| Crystal | System | Functional | Remark | ¹⁷O QCC (C_Q) [MHz] | Quadrupolar asymmetry |
|---|---|---|---|---|---|
| low-density non-crystalline InGaZnO4 (mass density 4.75 g/cm³) | O atom (bonded to 1 In and 2 Zn; 2.81 Å from the defect) at an O vacancy (charge +2; the missing O was bonded to 3 In; nearest metals In at 2.4 Å, In at 2.6 Å, In at 2.9 Å, Zn at 3.1 Å and In at 4.0 Å) | r²SCAN | such values missed their lab check; a learned potential made the glass | 6.56 | 0.30 |